According to r2SCAN, Ni2PdSi4 in Cm has a mean Pd–neighbor distance (8 nearest neighbors) of 2.514 Å and a mean Ni–neighbor distance (8 nearest neighbors) of 2.399 Å.